First-principles data

orthorhombic FeNiZn4CdAg (Pmmm, #47), 1 + 1 superlattice / PBEsol / average distance from Ag to its 12 nearest neighbors 2.681 Å